Crystal, Symmetry, Case, Theory, Remark, Result
polar orthorhombic (Pca21) HfO2 with Lu on 12.5% of the cation sites and Nb on 12.5% of the cation sites, -, "stress-free, one quasi-random Hf24Lu4Nb4O64 cell", GGA-PBEsol, not checked against measurements, theoretical band gap (counting any defect levels) 2.96 eV
the reaction RuCl2* + H* → RuCl* + HCl* on Ru(0001), -, -, RPBE//rev-vdW-DF2, this method puts whole depositions too far uphill, reaction energy (each species adsorbed separately) 1.30 eV
Al(CH3)2Cl·HN(CH3)2 adduct preceding gas-phase protolysis to Al(N(CH3)2)(CH3)2 and HCl, -, singlet, r2SCAN-D4//ωB97X-D3(BJ), not checked against measurements, enthalpy at 298 K relative to the separated reactants -135.5 kJ/mol
diamond cubic silicon, Fd-3m, "platinum on a lattice site, charge +1, spin 1/2, about C3v symmetry, nucleus: Si with 3 Si at 2.35 to 2.38 Å and 1 Pt at 2.36 Å, 3.93 Å from the atom with the most spin, mean of 3 alike", PBEsol on HSE06 geometries, -, net spin on the atom (in its Voronoi cell) 0.043 electrons
complexation of aqueous [Ti(C2H3O2)(OH)3(H2O)] by C2H4O2 to form [TiO(C2H3O2)2(H2O)2] with loss of H2O, -, "ligand, in any protonation state: acetate", ωB97M-V/SMD//B3LYP-D4 with no outer waters, "not checked against measurements, and ωB97M-V/SMD's mean absolute error on binding constants is 8.1 log units", log10 of the equilibrium constant at 25 °C 1.7; standard Gibbs energy of reaction at 25 °C -9.8 kJ/mol
amorphous Al2O3 with 7.2×10¹⁴ OH/cm², -, "reaction O-H* + MoO2Cl2 → O-MoO2Cl* + HCl at a full inhibitor layer of pivalic acid (bound by tBuCOOH + OH* → C5H9O2* + H2O; 3.6 per nm²), 1.11 nm² cell, gas at 10 Pa", transition-state theory on r2SCAN+rVV10, "not checked against measurements; a higher saddle may lie on the way; from a constrained structure, not a true saddle; one patch of a glass that a learned potential made; other bonds change too; the slab has a lower form; the true top may be higher; with estimated vibrations", "log10 of the net rate per site in s⁻¹, ignoring competing reactions (250 °C) -23.1; log10 of the net rate per site in s⁻¹, ignoring competing reactions (400 °C) -18.0; log10 of the net rate per site in s⁻¹, ignoring competing reactions (550 °C) -14.7"
gaseous Fe(allyl), -, name: (allyl)iron, ωB97M-V//ωB97X-D3(BJ), a ground state's spin is unsure, change in the anion's energy on relaxing from the neutral's geometry -0.04 eV
HfRh3, Pm-3m, r2SCAN structure, LAK, -, ballistic conductance per area (across the (001) plane) 0.971 ×10¹⁵ S/m²; ballistic conductance per area (across the (110) plane) 0.988 ×10¹⁵ S/m²; ballistic conductance per area (across the (111) plane) 1.02 ×10¹⁵ S/m²
gas-phase reaction ScCl2(NHtBu) → ScCl2 + NHtBu, -, -, a collision-limit estimate on CCSD(T)//PBE0-D3(BJ), not checked against measurements, log10 of an upper bound on the high-pressure rate constant in s⁻¹ (200 °C) -26.4; log10 of an upper bound on the high-pressure rate constant in s⁻¹ (300 °C) -18.4; log10 of an upper bound on the high-pressure rate constant in s⁻¹ (400 °C) -12.7
α-cristobalite SiO2(101) with 4.9 NH2 per nm², -, "reaction NH2* + BuSH → SBu* + NH3 (BuSH = butanethiol), 1.63 nm² cell", HSE06-D3(BJ)//r2SCAN+rVV10, "r2SCAN+rVV10 missed its lab check on barriers; a higher saddle may lie on the way; the slab has a lower form; the surface is metastable, as it has a lower form", activation barrier (from the adsorbed state) 0.99 eV; transition-state energy (relative to the separated reactants) 0.27 eV
substitutional Ge on an Ga site near the amorphous SiO2/amorphous InGaZnO4 interface, -, 2.5 Å into the amorphous InGaZnO4 from interface 1, r²SCAN, one site in one model; shallow levels aren't counted, stable charge across the gap of amorphous InGaZnO4 1 e
orthorhombic ordered Hf0.5Zr0.5O2, Cmmm, cobalt on the zirconium site, r2SCAN with HSE06 band edges, such peaks were too low in GaN; this method missed its lab check on levels, emission peak if radiative (electron capture at charge -1) 2.25 eV